Relaxed structures from a DFT study of these cases:
- RuO4 adsorbed on a full inhibitor layer of octylphosphonic acid (bound by OctPO3H2 → PC8H18O3* + ½ H2; 5.7 per nm²) on bare Ru(0001)
- the reaction [C8H17O3P]H* + RuO4 → [C8H17O3P]ORuO2(OH)* at a full inhibitor layer of octylphosphonic acid (bound by OctPO3H2 → PC8H18O3* + ½ H2; 5.7 per nm²) on bare Ru(0001)
- the reaction RuO4 → RuO3* + O* at a full inhibitor layer of octylphosphonic acid (bound by OctPO3H2 → PC8H18O3* + ½ H2; 5.7 per nm²) on bare Ru(0001)
- RuO4 adsorbed on a full inhibitor layer of octylphosphonic acid (bound by OctPO3H2 → PC8H18O3* + ½ H2; 5.7 per nm²), less one molecule per cell, on bare Ru(0001)
- the reaction RuO4 → RuO3* + O* at a full inhibitor layer of octylphosphonic acid (bound by OctPO3H2 → PC8H18O3* + ½ H2; 5.7 per nm²), less one molecule per cell, on bare Ru(0001)

They can include metastable forms and reference structures, such as a clean host or a free molecule. Learned potentials proposed many of the starting structures, and made any amorphous part.

A slab (C72H162O31P9Ru101), relaxed in r2SCAN+rVV10 with the first 50 atoms held:
375
Lattice="13.485 0 0 -6.7425 11.6784 0 0 0 37.5" pbc="T T F"
Ru 0 1.557 6
Ru 2.697 1.557 6
Ru 5.394 1.557 6
Ru 8.091 1.557 6
Ru 10.788 1.557 6
Ru -1.349 3.893 6
Ru 1.348 3.893 6
Ru 4.045 3.893 6
Ru 6.742 3.893 6
Ru 9.439 3.893 6
Ru -2.697 6.229 6
Ru 0 6.229 6
Ru 2.697 6.229 6
Ru 5.394 6.229 6
Ru 8.091 6.229 6
Ru -4.046 8.564 6
Ru -1.349 8.564 6
Ru 1.348 8.564 6
Ru 4.045 8.564 6
Ru 6.742 8.564 6
Ru -5.394 10.9 6
Ru -2.697 10.9 6
Ru 0 10.9 6
Ru 2.697 10.9 6
Ru 5.394 10.9 6
Ru 1.348 0.779 8.126
Ru 4.045 0.779 8.126
Ru 6.742 0.779 8.126
Ru 9.439 0.779 8.126
Ru 12.136 0.779 8.126
Ru 0 3.114 8.126
Ru 2.697 3.114 8.126
Ru 5.394 3.114 8.126
Ru 8.091 3.114 8.126
Ru 10.788 3.114 8.126
Ru -1.349 5.45 8.126
Ru 1.348 5.45 8.126
Ru 4.045 5.45 8.126
Ru 6.742 5.45 8.126
Ru 9.439 5.45 8.126
Ru -2.697 7.786 8.126
Ru 0 7.786 8.126
Ru 2.697 7.786 8.126
Ru 5.394 7.786 8.126
Ru 8.091 7.786 8.126
Ru -4.046 10.121 8.126
Ru -1.349 10.121 8.126
Ru 1.348 10.121 8.126
Ru 4.045 10.121 8.126
Ru 6.742 10.121 8.126
Ru -0.005 1.552 10.25
Ru 2.7 1.551 10.229
Ru 8.098 1.555 10.246
Ru -1.353 3.9 10.247
Ru 1.35 3.895 10.23
Ru 4.055 3.901 10.248
Ru -5.398 10.896 10.244
Ru 5.398 1.556 10.252
Ru 10.788 1.562 10.258
Ru 6.746 3.897 10.263
Ru 9.44 3.905 10.258
Ru -2.696 6.238 10.279
Ru -0.004 6.23 10.253
Ru 2.704 6.226 10.266
Ru 5.399 6.231 10.281
Ru 8.094 6.234 10.28
Ru -4.046 8.555 10.275
Ru -1.36 8.556 10.27
Ru 1.348 8.558 10.258
Ru 4.052 8.559 10.277
Ru 6.742 8.552 10.267
Ru -2.697 10.895 10.253
Ru -0.001 10.892 10.253
Ru 2.701 10.894 10.256
Ru 5.391 10.895 10.252
Ru 2.699 3.103 12.232
Ru 1.36 0.781 12.265
Ru 4.055 0.783 12.283
Ru 6.754 0.784 12.279
Ru 9.444 0.775 12.287
Ru 12.124 0.785 12.289
Ru 0.014 3.124 12.266
Ru 5.395 3.101 12.284
Ru 8.115 3.094 12.271
Ru 10.813 3.145 12.286
Ru 1.329 5.429 12.265
Ru 4.05 5.446 12.308
Ru 6.756 5.441 12.328
Ru -1.342 5.454 12.271
Ru 9.453 5.465 12.328
Ru -0.003 7.776 12.295
Ru 2.694 7.769 12.305
Ru 5.413 7.779 12.337
Ru 8.084 7.786 12.301
Ru -4.054 10.134 12.282
Ru -1.347 10.122 12.288
Ru 1.351 10.099 12.275
Ru 4.048 10.129 12.301
Ru 6.737 10.122 12.271
Ru -2.719 7.793 12.361
O 4.195 0.781 14.345
O 8.263 3.043 14.33
O 2.714 3.073 14.267
O 1.145 5.368 14.348
O 1.417 10.016 14.349
O 6.756 10.231 14.32
O -1.323 10.253 14.325
O 1.371 0.741 14.388
O 6.722 0.771 14.396
O 12.043 0.909 14.393
O 11.072 3.304 14.389
O 0.11 7.679 14.423
O 0.046 2.951 14.526
O 6.9 5.099 14.525
O 3.953 5.333 14.506
O 9.386 5.371 14.502
O 3.962 10.204 14.501
O -4.2 10.269 14.516
O 9.281 0.602 14.572
H 0.764 2.262 14.635
O 5.223 3.23 14.6
H 5.935 3.967 14.625
O 5.224 8.018 14.61
H 4.724 8.903 14.65
H 8.316 0.898 14.655
O 2.579 7.438 14.711
O -3.141 8.096 14.66
H -3.916 9.278 14.709
P 5.436 0.025 14.828
H 3.274 6.699 14.752
P 12.095 2.327 14.917
P 3.792 3.875 14.94
P 8.263 4.434 14.943
P -5.559 10.998 14.897
P 1.159 6.734 14.988
P 2.604 10.717 14.959
H -2.984 5.768 15.453
H -0.615 8.425 15.505
H 6.163 5.716 15.66
O 7.569 7.981 15.707
P 6.123 7.769 15.917
P -2.558 7.776 16.024
O -2.344 6.228 16.108
O -1.196 8.453 16.335
O 5.774 6.312 16.374
H 6.519 11.178 16.641
C -1.381 11.585 16.625
C 11.971 2.246 16.696
C 3.389 3.619 16.672
H 2.295 3.697 16.663
C 8.246 4.112 16.722
C 2.34 10.595 16.729
C -5.881 11.023 16.653
H 10.911 2.028 16.844
H 3.59 2.553 16.832
H 8.936 3.269 16.846
H -0.079 6.123 16.844
C 0.965 6.436 16.753
H 1.248 10.597 16.81
H -2.449 11.444 16.828
H 7.246 3.693 16.9
H 1.561 5.537 16.934
H -0.914 10.635 16.893
H 12.505 1.35 17.017
H 2.649 9.584 16.995
H 5.268 9.732 17.029
H -5.735 10.003 17.01
H -3.659 9.481 17.122
H 1.343 1.375 17.233
H 5.567 2.005 17.158
H -1.505 4.365 17.155
H 4.27 8.296 17.224
C 5.301 8.663 17.237
H 9.358 0.934 17.436
H 7 1.052 17.45
H -4.49 7.965 17.413
C -3.507 8.43 17.393
C 5.906 1.025 17.508
H 8.061 6.135 17.456
C 1.472 0.355 17.611
C -1.121 3.432 17.572
H -0.029 3.525 17.612
H 3.812 5.531 17.566
H 0.84 8.444 17.552
H 2.55 0.2 17.718
C 8.547 5.203 17.749
C 2.909 11.596 17.723
H 4.004 11.571 17.722
C 3.965 4.471 17.788
H 9.623 5.395 17.768
C 1.295 7.487 17.809
H 5.051 4.346 17.852
H 2.38 7.639 17.852
C 5.939 8.353 18.59
H -1.765 8.731 18.641
H 6.981 8.693 18.598
H 5.97 7.267 18.735
C -2.789 8.36 18.742
H 13.188 0.309 18.826
C 5.449 0.784 18.945
H 10.698 3.175 18.886
C 0.786 0.184 18.963
H 4.351 0.812 18.964
C -1.692 3.196 18.967
H 2.23 4.199 19.025
C 3.322 4.127 19.122
H 6.976 4.717 19.129
C 8.071 4.799 19.141
H -0.29 6.881 19.11
H -2.716 7.317 19.069
H 1.282 11.321 19.09
C 2.379 11.283 19.117
C 0.79 7.052 19.18
H -1.028 11.434 19.232
H 12.079 2.19 19.3
H -5.826 10.824 19.29
H 3.526 3.08 19.376
H 8.442 3.793 19.383
H 1.23 6.082 19.442
H 2.629 10.246 19.363
H -3.538 10.232 19.48
H 5.129 10.079 19.588
H 5.733 2.774 19.73
H 4.149 8.63 19.733
C 5.185 8.994 19.742
H 1.082 2.153 19.795
H -1.611 5.2 19.764
C -3.509 9.182 19.803
H -4.553 8.855 19.878
H 9.386 1.556 20.008
C 5.975 1.74 20.004
H 7.069 1.689 20.049
H 3.57 6.077 19.996
H 8.161 6.78 19.979
C 1.248 1.105 20.076
C -1.305 4.186 20.052
H 0.611 9.016 20.05
C 9.622 0.507 20.234
H 2.33 0.995 20.221
H -0.213 4.217 20.164
C 8.488 5.766 20.242
H 10.718 0.452 20.292
C 3.788 5.03 20.253
H 4.881 4.966 20.344
H 9.583 5.802 20.301
C 1.066 8.047 20.299
H 2.146 8.231 20.374
C 5.803 8.708 21.101
H 6.847 9.048 21.102
H -1.818 9.435 21.112
H 12.931 0.904 21.228
H 10.446 3.778 21.249
C -2.862 9.097 21.177
H 4.286 1.486 21.306
H 5.834 7.623 21.269
C 0.529 0.795 21.38
C 5.381 1.418 21.371
C -1.949 3.808 21.38
H 7.928 0.186 21.519
H 2.058 4.739 21.496
H 6.825 5.374 21.543
H -2.824 8.046 21.492
C 9.022 0.118 21.579
H 5.594 0.367 21.616
H 11.828 2.782 21.638
C 3.151 4.692 21.592
C 7.921 5.392 21.605
H -0.533 7.39 21.566
C 0.544 7.573 21.647
H -6.054 11.418 21.633
H 2.499 10.741 21.771
H 3.379 3.651 21.853
H 8.217 4.363 21.853
H 0.992 6.602 21.889
H -3.614 10.967 21.933
H 4.998 10.461 22.045
H 4.012 9.024 22.239
C 5.05 9.381 22.237
C -3.597 9.91 22.232
H 0.786 2.717 22.32
H 5.66 3.354 22.275
H -1.916 5.752 22.303
H -4.645 9.587 22.269
C 5.861 2.302 22.512
C -1.613 4.725 22.544
H 3.37 6.651 22.454
H 8.048 7.352 22.491
C 0.965 1.659 22.55
H 9.31 2.013 22.574
H 6.951 2.22 22.612
H 0.37 9.521 22.555
H 2.051 1.561 22.687
H -0.525 4.763 22.689
C 3.608 5.609 22.714
C 8.338 6.323 22.737
C 9.514 0.949 22.755
H 10.606 0.865 22.826
H 4.703 5.564 22.79
H 9.431 6.328 22.827
C 0.801 8.539 22.796
H 1.882 8.705 22.903
C 5.664 9.144 23.606
H 6.705 9.495 23.6
C -2.992 9.788 23.623
H -1.945 10.118 23.595
H 12.662 1.394 23.705
H 4.11 2.068 23.73
H 10.12 4.236 23.679
C 0.26 1.294 23.848
C 5.195 1.945 23.836
C -2.282 4.291 23.84
H 5.705 8.066 23.807
H -2.968 8.729 23.914
H 7.8 0.636 24.013
H 5.355 0.879 24.042
H 1.908 5.327 24.003
H 6.628 5.926 23.966
H -0.842 7.876 23.996
H 0.437 0.234 24.066
C 8.889 0.522 24.077
H 11.52 3.271 24.085
C 3.002 5.276 24.071
C 7.72 5.932 24.073
C 0.232 8.046 24.119
H 2.323 11.13 24.222
H 3.237 4.238 24.331
H 7.997 4.898 24.312
H 0.661 7.069 24.362
H -3.821 11.626 24.364
H 4.845 10.913 24.496
H 3.867 9.479 24.725
C 4.902 9.842 24.722
H -4.778 10.205 24.731
C -3.749 10.579 24.68
H 0.522 3.207 24.828
H 5.552 3.842 24.822
H -2.289 6.237 24.789
C 0.709 2.147 25.022
C 5.691 2.775 25.011
C -1.971 5.214 25.005
H 3.221 7.244 24.954
H 7.845 7.886 25.006
H 0.061 9.99 25.07
H 1.781 2.035 25.205
H 9.24 2.368 25.177
H 6.757 2.608 25.186
H -0.898 5.251 25.202
C 3.497 6.207 25.168
H 4.588 6.165 25.249
C 8.118 6.85 25.22
C 9.42 1.294 25.277
C 0.472 8.998 25.279
H 10.5 1.159 25.387
H 9.194 6.818 25.392
H 1.541 9.119 25.474
H 0.185 1.887 25.943
H 5.156 2.53 25.929
H -2.462 4.89 25.924
H -2.097 10.918 26.042
H 3.079 5.942 26.138
C 5.518 9.637 26.097
H 6.543 10.019 26.128
C -3.107 10.5 26.057
H 8.951 0.962 26.205
H 7.627 6.563 26.151
H 0.015 8.624 26.196
H 5.553 8.576 26.358
H -3.027 9.463 26.393
H -3.684 11.05 26.801
O 0.646 6.082 26.92
H 4.95 10.154 26.871
O 2.161 3.828 27.414
O -0.603 3.718 27.655
Ru 0.772 4.686 27.886
O 0.896 5.129 29.515

A slab (C72H162O31P9Ru101), relaxed in r2SCAN+rVV10 with the first 50 atoms held:
375
Lattice="13.485 0 0 -6.7425 11.6784 0 0 0 37.5" pbc="T T F"
Ru 0 1.557 6
Ru 2.697 1.557 6
Ru 5.394 1.557 6
Ru 8.091 1.557 6
Ru 10.788 1.557 6
Ru -1.349 3.893 6
Ru 1.348 3.893 6
Ru 4.045 3.893 6
Ru 6.742 3.893 6
Ru 9.439 3.893 6
Ru -2.697 6.229 6
Ru 0 6.229 6
Ru 2.697 6.229 6
Ru 5.394 6.229 6
Ru 8.091 6.229 6
Ru -4.046 8.564 6
Ru -1.349 8.564 6
Ru 1.348 8.564 6
Ru 4.045 8.564 6
Ru 6.742 8.564 6
Ru -5.394 10.9 6
Ru -2.697 10.9 6
Ru 0 10.9 6
Ru 2.697 10.9 6
Ru 5.394 10.9 6
Ru 1.348 0.779 8.126
Ru 4.045 0.779 8.126
Ru 6.742 0.779 8.126
Ru 9.439 0.779 8.126
Ru 12.136 0.779 8.126
Ru 0 3.114 8.126
Ru 2.697 3.114 8.126
Ru 5.394 3.114 8.126
Ru 8.091 3.114 8.126
Ru 10.788 3.114 8.126
Ru -1.349 5.45 8.126
Ru 1.348 5.45 8.126
Ru 4.045 5.45 8.126
Ru 6.742 5.45 8.126
Ru 9.439 5.45 8.126
Ru -2.697 7.786 8.126
Ru 0 7.786 8.126
Ru 2.697 7.786 8.126
Ru 5.394 7.786 8.126
Ru 8.091 7.786 8.126
Ru -4.046 10.121 8.126
Ru -1.349 10.121 8.126
Ru 1.348 10.121 8.126
Ru 4.045 10.121 8.126
Ru 6.742 10.121 8.126
Ru 2.7 1.552 10.232
Ru 8.098 1.556 10.242
Ru -1.354 3.9 10.248
Ru 1.35 3.895 10.232
Ru 4.054 3.901 10.249
Ru -5.399 10.896 10.249
Ru -0.005 1.552 10.252
Ru 5.396 1.557 10.252
Ru 10.79 1.562 10.26
Ru 6.746 3.899 10.261
Ru 9.442 3.904 10.257
Ru -2.695 6.239 10.275
Ru -0.003 6.228 10.254
Ru 2.703 6.225 10.267
Ru 5.399 6.233 10.279
Ru 8.095 6.235 10.278
Ru -4.046 8.557 10.274
Ru -1.36 8.557 10.268
Ru 1.348 8.557 10.257
Ru 4.052 8.557 10.275
Ru 6.743 8.554 10.271
Ru -2.697 10.896 10.255
Ru -0.002 10.893 10.251
Ru 2.701 10.894 10.253
Ru 5.393 10.894 10.255
Ru 2.699 3.105 12.236
Ru 1.361 0.782 12.267
Ru 4.056 0.786 12.288
Ru 6.754 0.786 12.273
Ru 9.443 0.775 12.281
Ru 12.124 0.778 12.296
Ru 0.01 3.122 12.264
Ru 5.395 3.103 12.282
Ru 8.114 3.095 12.263
Ru 10.813 3.14 12.292
Ru 1.327 5.429 12.273
Ru 4.051 5.449 12.307
Ru 6.756 5.444 12.324
Ru -1.343 5.456 12.271
Ru 9.456 5.466 12.322
Ru -0.003 7.777 12.293
Ru 2.694 7.769 12.305
Ru 5.414 7.782 12.339
Ru 8.086 7.786 12.301
Ru -4.054 10.135 12.286
Ru -1.346 10.124 12.286
Ru 1.349 10.1 12.271
Ru 4.047 10.128 12.294
Ru 6.739 10.124 12.282
Ru -2.718 7.794 12.358
O 8.252 3.049 14.316
O 2.716 3.084 14.276
O 1.411 10.019 14.348
O 6.767 10.246 14.34
O -1.319 10.26 14.321
O 1.382 0.752 14.389
O 4.204 0.788 14.356
O 6.729 0.778 14.386
O 12.046 0.877 14.421
O 11.056 3.259 14.405
O 1.147 5.38 14.37
O 0.118 7.692 14.419
O 9.279 0.605 14.545
O 0.036 2.934 14.485
O 6.899 5.111 14.517
O 3.96 5.342 14.501
O 9.39 5.369 14.486
O 3.96 10.207 14.477
O -4.193 10.279 14.524
H 8.312 0.899 14.635
H 0.766 2.26 14.61
O 5.229 3.237 14.591
H 5.939 3.975 14.617
O 5.231 8.047 14.62
H 3.285 6.711 14.743
O 2.59 7.45 14.695
O -3.152 8.105 14.654
H 4.731 8.934 14.651
H -3.913 9.282 14.711
P 5.447 0.031 14.828
P 12.099 2.297 14.926
P 3.801 3.884 14.939
P 8.261 4.44 14.927
P 2.605 10.723 14.938
P -5.546 11.013 14.912
P 1.17 6.755 14.991
H -2.993 5.775 15.437
H -0.62 8.43 15.486
H 6.152 5.741 15.647
O 7.58 7.994 15.71
P 6.133 7.794 15.922
P -2.563 7.782 16.015
O -2.353 6.235 16.093
O -1.2 8.459 16.318
H -1.01 4.45 16.436
O 5.764 6.337 16.361
C -1.325 11.575 16.625
C 12.097 2.365 16.719
C 3.43 3.635 16.677
H 2.338 3.728 16.698
C 8.262 4.109 16.695
C 2.391 10.632 16.708
C -5.847 11.053 16.679
H 6.563 11.267 16.688
H 3.623 2.567 16.829
H 9.025 3.328 16.811
C 0.988 6.488 16.765
H 1.305 10.672 16.847
H 7.304 3.602 16.868
H 1.566 5.578 16.949
H -0.061 6.202 16.868
H -0.834 10.628 16.86
H -2.381 11.408 16.861
H 11.054 2.24 17.013
H 2.688 9.622 16.992
H -5.749 10.021 17.019
H -0.841 1.515 17.127
H 5.335 9.756 17.083
H 5.568 1.979 17.242
C -0.855 3.71 17.219
H -3.665 9.463 17.175
H 9.487 0.984 17.315
H 1.503 1.364 17.293
H 4.306 8.34 17.276
C 5.345 8.684 17.272
H 7.062 1.083 17.378
H 0.23 3.639 17.359
H -4.471 7.925 17.44
C -3.496 8.405 17.407
C 5.977 1.002 17.516
H 7.846 6.071 17.495
H 4.143 11.617 17.508
C 1.587 0.329 17.644
H 3.871 5.538 17.58
H 0.845 8.477 17.609
C 3.054 11.655 17.614
H 2.658 0.113 17.709
C 8.475 5.21 17.726
H 9.511 5.55 17.686
H 5.139 4.367 17.786
C 4.05 4.478 17.777
C 1.338 7.528 17.825
H 2.419 7.71 17.826
H 10.902 3.97 18.473
C -1.513 4.212 18.5
H -1.465 5.306 18.505
C 6.011 8.331 18.605
H 7.069 8.62 18.578
H -1.711 8.677 18.597
H 5.997 7.243 18.73
C -2.724 8.287 18.723
C 0.949 0.167 19.024
H -0.113 0.446 18.96
C 5.642 0.674 18.97
H -2.622 7.23 18.993
H 4.549 0.621 19.064
C 3.485 4.105 19.138
H 2.388 4.161 19.103
C 8.155 4.702 19.124
C 2.651 11.391 19.057
H 1.558 11.45 19.131
H 7.09 4.44 19.176
H -0.165 6.859 19.209
C 0.914 7.05 19.214
H -0.746 11.335 19.191
H 8.698 3.765 19.31
H 2.904 10.356 19.309
H -5.787 10.779 19.282
H 3.717 3.056 19.362
H 1.391 6.085 19.429
H -3.472 10.1 19.6
H 5.339 10.069 19.692
H 5.822 2.642 19.841
C -0.913 3.71 19.803
H 0.154 3.966 19.828
H 4.288 8.67 19.837
C 5.341 8.978 19.808
H 9.761 1.68 19.881
H -0.97 2.615 19.863
C -3.396 9.036 19.863
C 6.173 1.621 20.036
H 7.269 1.667 19.992
H 1.557 2.015 19.964
H 3.736 6.041 20.047
H 7.967 6.642 20.036
H -4.423 8.674 19.994
C 10.011 0.632 20.098
H 11.107 0.565 20.053
H 0.734 8.989 20.132
H 2.659 0.675 20.228
C 1.595 0.938 20.164
C 8.487 5.695 20.225
H 9.559 5.924 20.193
C 4.001 4.995 20.258
H 5.099 4.963 20.274
C 1.24 8.033 20.329
H 2.314 8.257 20.319
H -1.647 5.423 20.862
H 10.837 3.994 21.042
C -1.604 4.334 21.008
H -1.614 9.262 21.049
C 6.006 8.605 21.125
H 7.067 8.889 21.089
H 5.987 7.514 21.244
C -2.64 8.889 21.174
H -0.138 0.91 21.436
H 4.625 1.157 21.447
C 5.723 1.183 21.425
H -2.549 7.822 21.416
H 8.436 0.313 21.522
C 9.532 0.252 21.493
C 0.924 0.635 21.498
H 6.045 0.145 21.593
H 2.366 4.623 21.602
C 3.464 4.595 21.623
C 8.127 5.184 21.61
H 7.044 5.018 21.667
H -0.211 7.282 21.738
C 0.857 7.535 21.718
H 3.028 10.875 21.667
H -5.799 11.229 21.668
H 3.728 3.548 21.821
H 8.584 4.196 21.761
H 1.394 6.602 21.93
H -3.359 10.683 22.115
H 5.363 10.347 22.213
C -0.936 4.049 22.343
H 0.103 4.403 22.313
C 5.354 9.256 22.336
C -3.305 9.61 22.336
H 5.878 3.082 22.438
H 4.297 8.962 22.375
H -4.343 9.263 22.426
H 9.864 2.142 22.486
H 1.52 2.423 22.545
H -0.886 2.966 22.508
H 11.205 1.017 22.611
C 10.108 1.08 22.629
C 6.218 2.048 22.576
H 7.314 2.09 22.566
H 3.693 6.514 22.579
H 8.097 7.095 22.602
H 0.617 9.485 22.589
C 1.554 1.337 22.693
C 8.561 6.111 22.735
H 9.643 6.275 22.667
H 2.618 1.073 22.752
C 3.976 5.466 22.759
H 5.075 5.451 22.761
C 1.155 8.552 22.811
H 2.22 8.815 22.785
H -1.704 5.788 23.337
H 10.791 4.353 23.532
C -1.656 4.705 23.512
H 7.076 9.192 23.625
H -1.565 9.772 23.591
C 6.02 8.894 23.657
C -2.595 9.399 23.664
H 6.014 7.804 23.783
H -0.188 1.24 23.941
H 4.64 1.52 23.931
C 5.737 1.535 23.929
H -2.515 8.323 23.865
H 6.049 0.489 24.044
C 9.599 0.611 23.986
H 8.504 0.676 23.998
C 0.877 0.984 24.011
C 3.469 5.03 24.127
H 2.373 5.073 24.14
C 8.219 5.572 24.117
H 3.089 11.226 24.099
H 8.6 4.548 24.207
H 7.13 5.491 24.209
H -0.261 7.785 24.241
C 0.79 8.092 24.217
H -5.827 11.576 24.153
H 3.724 3.975 24.284
H 1.371 7.197 24.472
H -3.389 11.147 24.617
H 5.344 10.631 24.722
C -0.989 4.436 24.849
C -3.298 10.076 24.831
H 0.033 4.823 24.862
H 4.297 9.235 24.887
C 5.349 9.543 24.859
H -4.324 9.693 24.895
H 5.908 3.395 25.031
H 0.535 10.108 24.963
C 6.241 2.357 25.105
H 7.333 2.365 25.141
H 9.959 2.461 25.067
H 1.451 2.774 25.101
H -0.935 3.365 25.054
H 3.746 6.924 25.149
H 11.264 1.285 25.199
C 10.177 1.392 25.155
C 1.494 1.689 25.21
C 8.774 6.43 25.244
H -3.619 6.474 25.202
H 8.399 7.454 25.176
H 2.545 1.413 25.333
H 5.126 5.833 25.271
C 4.033 5.875 25.259
C 1.033 9.178 25.255
H 2.098 9.396 25.359
H -1.524 4.91 25.672
H 9.773 1.048 26.108
H 0.978 1.435 26.138
H 5.879 1.959 26.055
H -1.589 10.314 26.142
H 3.673 5.535 26.23
H 8.496 6.041 26.225
H 0.656 8.889 26.236
C 6.019 9.193 26.179
H 7.056 9.538 26.196
C -2.588 9.871 26.16
H 6.026 8.112 26.34
H -2.467 8.808 26.384
O 1.376 4.758 27.024
H 5.502 9.65 27.024
H -3.139 10.328 26.983
O -0.471 6.829 27.09
O 2.188 7.318 27.674
Ru 0.926 6.191 27.823
O 0.623 5.871 29.457
